First-principles data

According to DFT-r2SCAN, the (11-20) surface of TaMo2C (P63/mmc) (4.5 Å film) has a surface energy of 2.90 J/m².

According to MACE-MPA-0 (machine-learned potential), a (11-20) slab of Zr3NbC2N2 (#166) (6.4 Å film) has a surface energy of 2.62 J/m².